First-principles data

gaseous ReH4⁺ (triplet, cation of: rhenium tetrahydride) was studied in ωB97X-D3(BJ), where its centre-to-ligand Re–H distance equals 1.627 Å and its H-Re-H bond angle equals 109 deg.